{"formula": "YTi2Fe3", "sg": "P4/mmm", "xc": "HSE06 hybrid DFT", "frequency of the lowest Γ-point optical mode (negative values denote imaginary frequencies) [cm-1]": 118.6}
{"formula": "YGa2Ge2", "sg": "I4/mmm, tetragonal", "xc": "r2SCAN+D3(BJ)-ATM", "volume per atom [A^3/atom]": 20.0}
{"formula": "B2 PdAl", "sg": "Pm-3m, cubic", "case": "biaxial ε∥ = -1.2%, (001) plane", "xc": "EAM (force field)", "remark": "without LO-TO splitting", "top zone-centre optical mode [cm-1]": 230}
{"formula": "rhombohedral perovskite LaGaO3", "case": "-1% strain applied along the [0001] axis", "xc": "DFT (PBEsol)", "calculated direct band gap [eV]": 3.822, "observed": "unstrained LaGaO3 (orthorhombic perovskite, Pnma): band gap = 4.4 eV"}
{"formula": "Pt5InSi", "sg": "P4/mmm, tetragonal", "xc": "PET-MAD-S 1.6 (machine-learned potential)", "volume per atom [A^3/atom]": 15.9}
{"formula": "Ti2CrH2", "sg": "I4/mmm, tetragonal", "xc": "r2SCAN meta-GGA", "volume per atom [A^3/atom]": 9.8}
{"formula": "Mg3Cd3SeTe5", "sg": "P3m1, trigonal", "xc": "vdW-DF2", "mh* (harmonic average over directions) [m_0]": 0.267}
{"formula": "Ni4Al3In5", "sg": "P-43m, cubic", "xc": "MACE-MPA-0 (machine-learned potential)", "volume per atom [A^3/atom]": 18.4}